{"compound": "orthorhombic SrMn₂O₄", "space_group": "Cmmm, no. 65", "method": "r²SCAN", "E_form [eV atom⁻¹]": -2.29}